Compound, Case, Theory, Remark, Result
"methyl-terminated amorphous SiO2 with residual OH (2.8 Si-CH3 and 1.4 OH per nm²), a model of SiOCH", "reaction benzotriazole → C6H4N3* + H* (by N-H scission, opening one of the surface's Si-O bonds), supercell area of 1.45 nm²", ωB97M-V//r2SCAN+rVV10, r2SCAN+rVV10 missed its lab check on barriers; one patch of a glass that a learned potential made; the slab may have a lower form, activation barrier relative to the adsorbed state 1.97 eV; ETS relative to the separated reactants 1.03 eV
H-Si(110) surface with each top Si atom singly terminated, "etch step (*Si)(*SiH)2SiCl + HCl(g) → (*SiH)2SiCl2 + *SiH (HCl breaking the Si-Si back bond), in-plane cell area of 1.25 nm²", HSE06-D3(BJ)//r2SCAN+rVV10 with a CCSD(T) cluster correction, r2SCAN+rVV10 missed its lab check on barriers, Ea (from the adsorbed state) 2.52 eV; TS energy relative to isolated reactants 2.35 eV; reverse barrier 2.73 eV